Computed values

compound & functional & remark & result \\
\hline
amorphous HfO$_{2}$-Al$_{2}$O$_{3}$-ZrO$_{2}$ (molar ratio 72:22:6.1) & r2SCAN+rVV10 & a learned potential made the glass & specific heat capacity in the harmonic approximation at 500 K 0.413 kJ/(kg K); specific heat capacity in the harmonic approximation at 600 K 0.430 kJ/(kg K) \\
amorphous W78Ti22 & r2SCAN meta-GGA & a learned potential made the glass; some cells are partly ordered & specific heat capacity in the harmonic approximation at 100 K 0.109 kJ/(kg K); specific heat capacity in the harmonic approximation at 150 K 0.133 kJ/(kg K); specific heat capacity in the harmonic approximation at 200 K 0.144 kJ/(kg K); specific heat capacity in the harmonic approximation at 250 K 0.150 kJ/(kg K); specific heat capacity in the harmonic approximation at 300 K 0.154 kJ/(kg K); specific heat capacity in the harmonic approximation at 400 K 0.157 kJ/(kg K) \\
amorphous TiO$_{2}$-Ta$_{2}$O$_{5}$-ZrO$_{2}$ (molar ratio 77.2:8.7:14.1) & r2SCAN+rVV10 & a learned potential made the glass & specific heat capacity in the harmonic approximation at 500 K 0.623 kJ/(kg K); specific heat capacity in the harmonic approximation at 600 K 0.647 kJ/(kg K) \\
amorphous Si84Ba6Al5B5 oxynitride with 41% N & r2SCAN+rVV10 & a learned potential made the glass & specific heat capacity in the harmonic approximation at 500 K 0.871 kJ/(kg K); specific heat capacity in the harmonic approximation at 600 K 0.931 kJ/(kg K) \\